First-principles data

CeAgPb [P63mc], (10-10) surface, 8.4 Å film / PET-OMat-S (machine-learned potential) / surface energy 0.56 J/m²
C2 In1 S1 Sc4 [No. 187], Zn substitutional on In (Zn_{In}), 1 out of 4 / MS-B86bl / density of states within about 0.4 eV of the Fermi level 0.329 states/eV per atom